According to PBEsol on HSE06 geometries, Mg on C's site next to N on C's site in C (space group Fd-3m) (charge 0, spin 1/2, about Cs symmetry, nucleus: C with 3 C at 1.48 to 1.49 Å and 1 Mg at 1.87 Å, with the most spin) (remark: not a gapped ground state in this method) has an A$_{iso}$(¹³C) of 31.0 MHz, a dipolar ¹³C hyperfine coupling constant T (A∥ = a$_{iso}$ + 2T) of 40.4 MHz and a ∫(ρ↑ − ρ↓) dV over the atom's Voronoi cell of 0.326 electrons. At the HSE06 level, the chlorine-phosphorus pair (ClC–PSi) in 4H-SiC (4H polytype, charge +1, spin 1/2, on the hexagonal site of C and the hexagonal site of Si, about Cs symmetry, nucleus: C with 4 Si at 1.86 to 1.89 Å, 4.39 Å from the atom with the most spin, mean of 2 alike) shows an A$_{iso}$(¹³C) of 23.8 MHz, a dipolar ¹³C hyperfine coupling constant T (A∥ = a$_{iso}$ + 2T) of 1.08 MHz, a ∫(ρ↑ − ρ↓) dV over the atom's Voronoi cell of 0.013 electrons, a PAW-sphere s spin population of the atom of 0.004 electrons and an atomic p spin population ρ$_p$ (PAW sphere) of 0.005 electrons.